Simulation summary

Task: estimate the HSE06@PBE result for a freestanding sheet of ordered GaSe0.25S0.75 (uniaxially strained in-plane by -0.8%, normal to a shortest lattice vector).
Answer: theoretical lowest direct band-gap energy E_dir 3.299 eV

Q: What does GGA-PBEsol give for rock-salt MgSe [Fm-3m] (-0.75% uniaxial strain along [110])?
A: The theoretical lowest direct band-gap energy E_dir is 2.155 eV.
Experiment gives unstrained MgSe (zinc blende, F-43m) a band gap of 4.05 eV (300 K).

Task: estimate the GGA-PBEsol result for In2GaAlO6 [P-6m2] (-2.25% biaxial strain in the (0001) plane, other dimensions held).
Answer: theoretical lowest direct band-gap energy E_dir 2.529 eV

Task: estimate the GGA-PBE result for Ga3V3N8 [P-6] (on the lattice of In3V3N8).
Answer: theoretical lowest direct band-gap energy E_dir 0.660 eV

Task: estimate the GGA-PBE result for LaYLu2O6 [P4/mmm].
Answer: theoretical lowest direct band-gap energy E_dir 1.101 eV

Task: estimate the GGA-PBE result for W2TeO9 [Cmmm].
Answer: theoretical lowest direct band-gap energy E_dir 1.392 eV

Q: What does GW (G₀W₀@PBE) give for 2H-carborundum (under biaxial strain of +0.75% in the (0001) plane)?
A: The theoretical lowest direct band-gap energy E_dir is 4.853 eV.
As measured, unstrained SiC (3C, F-43m) has a smallest direct gap of 5.8 eV (X5v-X1c critical point transition, assigned with band calculation, reflectivity).

Task: estimate the GW (G₀W₀@PBEsol) result for AgAlO2 [P63/mmc] (+1.5% biaxial strain in the (0001) plane).
Answer: theoretical lowest direct band-gap energy E_dir 3.772 eV

Q: What does B3PW91 give for SnSSe [P2/m] (uniaxial strain ∥ [001]: +1%)?
A: The theoretical lowest direct band-gap energy E_dir is 2.081 eV.

Q: What does DFT-LDA give for MgO [Fm-3m]?
A: The theoretical lowest direct band-gap energy E_dir is 5.037 eV.
Experimentally, MgO (Fm-3m) has a band gap of 7.77 eV.

Q: What does B3LYP give for ordered AlP0.5Sb0.5 [P-4m2]?
A: The theoretical lowest direct band-gap energy E_dir is 1.897 eV.

Q: What does DFT-LDA give for GeSi5C6 [P3m1] (with the lattice vectors of PbSi5C6)?
A: The theoretical lowest direct band-gap energy E_dir is 3.010 eV.